Computed values

Formula & Space group & System & Functional & Remark & Result \\
\hline
Sr$_2$Ca$_2$MgIn$_3$ & R3m & - & LDA & doubtful: it includes the strain energy of another functional's geometry & enthalpy of mixing ΔH$_{mix}$ from the R$\bar{3}$m end members Sr$_4$MgIn$_3$ and Ca$_4$MgIn$_3$ 8.152 meV per atom \\
cadmium iodide (CdI$_2$) & R$\bar{3}$m & 2D form, 4 layers & rVV10 & - & cleavage energy E$_{cl}$ 0.3 J/m2 \\
La$_2$AuGa$_7$ & P$\bar{4}$m2 & - & r²SCAN & - & average DOS within approximately ±0.4 eV of the Fermi level 0.272 states/eV per atom \\
Hf3CN2 & P4/mmm & - & r²SCAN+SOC & - & average DOS within approximately ±0.4 eV of the Fermi level 0.240 states/eV per atom \\
NdFe2Si2 & I4/mmm & - & PBEsol & - & average DOS within approximately ±0.2 eV of the Fermi level 1.879 states/eV per atom; spin polarization P close to the Fermi level 70.28 %; max. atomic spin moment m$_s$ 3.074 μ_B \\
C14 TaCo$_2$ & - & As on the Co site (site 2 of 2), 1 in 24 & PET-OMat-S (machine-learned potential) & - & energy of substitution -0.5 eV \\
ScPt7 & Fm-3m & - & LDA & - & average DOS within approximately ±0.4 eV of the Fermi level 0.962 states/eV per atom \\
Pd4AgSn & - & (100) film, about 8 Å thick (on the ordered crystal's own axes), with Au for the outermost Pd & HSE12 & doubtful & average DOS within approximately ±0.2 eV of the Fermi level 0.253 states/eV per atom \\